First-principles data

Task: estimate the rev-vdW-DF2//r2SCAN+rVV10 result for the reaction O-H* + ZrCl4 → O-ZrCl3* + HCl (first ligand exchange) on chlorinated α-Al2O3(0001), with 5.1 terminal Cl and 5.1 bridging OH per nm² (1.37 nm² cell) (remark: not checked against measurements; includes a rearrangement after desorption).
Answer: desorption energy of the gaseous byproduct -0.29 eV

Task: estimate the HSE06-D3(BJ)//r2SCAN+rVV10 result for the etch step (*O)SiF3 + PF3(g) → *OPF2 + SiF4(g) (PF3 breaking the last Si-O back bond; once the site has reacted with 1 HF) on (0001)-oriented α-quartz (SiO2) with 9.7 × 10¹⁴ geminal surface hydroxyls per cm² (1.44 nm² cell) (remark: not checked against measurements; a better way to the gas may need less).
Answer: desorption energy E_des of the volatile product 0.27 eV

Q: What does ωB97M-V//r2SCAN+rVV10 give for the reaction O-Sn(NMe2)3* + H2O → O-Sn(NMe2)2(OH)* + HNMe2 (co-reactant's ligand exchange; following O-H* + Sn(NMe2)4 → O-Sn(NMe2)3* + HNMe2; the grafted Sn is bonded to one O and one OH of the surface) on hydroxylated (010) surface of β-Ga2O3 with terminal and bridging OH densities of 5.8 and 5.8 nm⁻², respectively (1.37 nm² cell) (remark: not checked against measurements; includes a rearrangement after desorption; the reference surface relaxed to a lower form)?
A: The desorption energy E_des (gaseous product) is -0.19 eV.

Q: What does HSE06-D3(BJ)//r2SCAN+rVV10 with a CCSD(T) cluster correction give for the etch step (*N)2(*NH)SiH + HF(g) + H2O(g) → (*N)(*NH)SiHF + *NH + H2O(g) (HF breaking the Si-N back bond (to *N), with H2O as the proton's relay) on β-Si3N4(0001) at 6.0 Si-H/nm² plus 6.0 NH/nm² (1.50 nm² cell) (remark: not checked against measurements; a better way to the gas may need less)?
A: The desorption energy E_des of the volatile product is 0.28 eV.